{"compound": "α-aluminium oxide", "space_group": "R-3c, No. 167", "system": "aluminum-site cadmium", "method": "DD-RSH-CAM", "remark": "this charge state isn't settled", "minimum Cd–O interatomic distance in charge state -3 [Å]": 2.18, "Cd displacement from the ideal lattice site, charge state -3 [Å]": 0.35}